formula & case & method & remark & result \\
\hline
Co(0001) with an adatom & added Co atom (originally bonded to 3 Co) carrying 2 hfac, 1.31 nm² cell & r2SCAN+rVV10 & crowded by its periodic images & Bader charge on Co 1.03 e; net Bader charge of all ligands -3.41 e; outward movement of the Co atom 0.19 Å; shortest cobalt–surface bond length 2.34 Å; number of unbroken bonds between the Co atom and the surface 4 \\
CoF2(110) & top Co atom (originally bonded to 5 F) carrying 1 CH3 (the surface has 1 F fewer), 1.25 nm² cell & r2SCAN+rVV10 & - & Bader charge on Co 1.40 e; net Bader charge of all ligands -0.46 e; outward movement of the Co atom 0.02 Å; shortest cobalt–surface bond length 1.98 Å; number of unbroken bonds between the Co atom and the surface 4 \\
LiNbO3-type LiTaO3 & cobalt-on-tantalum substitution & r²SCAN & this charge state isn't settled & net atomic charge of Co from Bader analysis, defect charge state +6 1.76 e; net atomic charge of Co from Bader analysis, defect charge state +3 1.79 e; net atomic charge of Co from Bader analysis, defect charge state -2 1.56 e \\
CoCl2(10-14) with one added CoCl2 unit & added Co atom (originally bonded to 4 Cl) carrying 1 NH3, 1.49 nm² cell & r2SCAN+rVV10 & - & Bader charge on Co 1.17 e; net Bader charge of all ligands 0.14 e; outward movement of the Co atom 0.55 Å; shortest cobalt–surface bond length 2.22 Å; number of unbroken bonds between the Co atom and the surface 3 \\